MgLaNO (space group Pmc21), neutral O vacancy, 32-atom cell by hybrid DFT (HSE06) -> largest shift of a host atom 0.079 Å
tetragonal Ba2AgZn4Al3 (space group P-4m2), Ag_i⁰ defect, supercell size: 40 atoms by DFT (r2SCAN) -> largest shift of a host atom 0.470 Å
rhombohedral Pd12CuSn6 (space group R-3), N_i⁰ defect, supercell size: 38 atoms by DFT (r2SCAN) -> largest shift of a host atom 0.212 Å
MgZn2O3 (space group P-3m1), neutral H interstitial, 48-atom cell by DFT (r2SCAN) -> largest shift of a host atom 0.274 Å
monoclinic La2MnNiO6 (space group P21/c), V_O⁰ defect (site 1 of 3), supercell size: 40 atoms by hybrid DFT (HSE06) -> largest shift of a host atom 0.128 Å
orthorhombic InGaNAs (space group Pmm2), V_In⁰ defect, supercell size: 32 atoms by DFT (r2SCAN) -> largest shift of a host atom 0.543 Å
La3CdAlS7 (space group P63), neutral Cd interstitial, 24-atom cell by DFT (r2SCAN) -> largest shift of a host atom 0.503 Å
tetragonal Mn3PtN (space group P-4m2), He_i⁰ defect, supercell size: 40 atoms by DFT (PBEsol) -> largest shift of a host atom 0.392 Å
K3Cu2O4 (space group Cmcm), neutral H interstitial, 36-atom cell by DFT (r2SCAN) -> largest shift of a host atom 1.266 Å
cubic AgIn2 (space group Fm-3m), N_i⁰ defect, supercell size: 24 atoms by DFT (r2SCAN) -> largest shift of a host atom 0.517 Å
rhombohedral Nb3Mo3SnGe (space group R3), N_i⁰ defect, supercell size: 32 atoms by DFT (r2SCAN) -> largest shift of a host atom 0.310 Å
monoclinic In5AlN3As3 (space group Cm), V_N⁰ defect (site 2 of 3), supercell size: 36 atoms by DFT (r2SCAN) -> largest shift of a host atom 0.271 Å
trigonal SrIrRhO6 (space group P312), Sr_i⁰ defect, supercell size: 27 atoms by DFT (r2SCAN) -> largest shift of a host atom 1.694 Å
monoclinic Ta3W2Mo (space group Pm), V_Ta⁰ defect (next to 4 Mo, 4 Ta and 6 W), supercell size: 36 atoms by DFT (r2SCAN) -> largest shift of a host atom 0.146 Å
rhombohedral Ga3NP2 (space group R3), O_i⁰ defect, supercell size: 24 atoms by DFT (r2SCAN) -> largest shift of a host atom 0.424 Å
tetragonal Pt6AgSn (space group P4/mmm), N_i⁰ defect, supercell size: 32 atoms by DFT (r2SCAN) -> largest shift of a host atom 0.240 Å
cubic Sc3AlO (space group Pm-3m), B_i⁰ defect, supercell size: 40 atoms by DFT (r2SCAN) -> largest shift of a host atom 0.054 Å
orthorhombic SrScPO (space group Pmc21), O_i⁰ defect, supercell size: 32 atoms by DFT (r2SCAN) -> largest shift of a host atom 0.415 Å
BaCeN2 (space group P63/mmc), neutral N interstitial, 32-atom cell by DFT (PBEsol) -> largest shift of a host atom 0.822 Å
orthorhombic SrCaGa4O8 (space group Imm2), F_i⁰ defect, supercell size: 28 atoms by hybrid DFT (HSE06) -> largest shift of a host atom 0.750 Å
monoclinic Sb4O5Br2 (space group P21/c), H_i⁰ defect, supercell size: 44 atoms by DFT (r2SCAN) -> largest shift of a host atom 0.443 Å
trigonal Ba3Sr3AgZn2 (space group P31m), B_i⁰ defect, supercell size: 27 atoms by DFT (r2SCAN) -> largest shift of a host atom 1.775 Å
orthorhombic CsCuSe4 (space group P212121), Cu_i⁰ defect, supercell size: 48 atoms by DFT (r2SCAN) -> largest shift of a host atom 0.565 Å
hexagonal Tl3SeI (space group P63/mmc), Cu_i⁰ defect, supercell size: 30 atoms by DFT (r2SCAN) -> largest shift of a host atom 0.460 Å
cubic In3Sn (space group Pm-3m), C_i⁰ defect, supercell size: 32 atoms by DFT (r2SCAN) -> largest shift of a host atom 0.276 Å
Ba2AlNbO6 (space group P4/mmm), neutral H interstitial, 30-atom cell by DFT (r2SCAN) -> largest shift of a host atom 0.506 Å
tetragonal Ca2Pt4GaSn3 (space group P-4m2), Ca_i⁰ defect, supercell size: 30 atoms by DFT (r2SCAN) -> largest shift of a host atom 2.442 Å
rhombohedral BaZnCr2O8 (space group R-3), V_O⁰ defect (2-fold site), supercell size: 36 atoms by hybrid DFT (HSE06) -> largest shift of a host atom 2.547 Å
triclinic Ba3Pt4Zn7 (space group P-1), Zn_i⁰ defect, supercell size: 28 atoms by DFT (r2SCAN) -> largest shift of a host atom 0.432 Å
monoclinic Ag3PtF7 (space group Cm), Pt_i⁰ defect, supercell size: 33 atoms by DFT (PBEsol) -> largest shift of a host atom 1.793 Å
hexagonal SrPdP (space group P-6m2), H_i⁰ defect, supercell size: 24 atoms by DFT (r2SCAN) -> largest shift of a host atom 0.088 Å
trigonal Ba3Fe3Si2TaO14 (space group P321), Fe_i⁰ defect, supercell size: 46 atoms by DFT (r2SCAN) (remark: not the ground state) -> largest shift of a host atom 0.758 Å